Calculated properties

At the Boltzmann equation in r2SCAN+rVV10 level, Mg2HgTe3 [Imm2, no. 44] (temperature: 300, grain: 20) shows a BTE-calculated mean phonon thermal conductivity κph at 300 K using the r²SCAN functional of 1.66 W m-1 K-1, a minimum principal component of κph(300 K) from the BTE at the r²SCAN level of 1.40 W m-1 K-1, a κph anisotropy ratio (max/min, 300 K, r2SCAN-BTE) of 1.45, a mean relative spectral width of the phonon modes at 300 K from Boltzmann transport theory at the r²SCAN level of 3.01 %, a wave-like tunneling fraction of the lattice thermal conductivity at 300 K from the Boltzmann transport equation with r2SCAN of 4.26 % and an average κ_lat (r2SCAN+vdW, 300 K, grain size 20 nm) of 0.626 W m-1 K-1.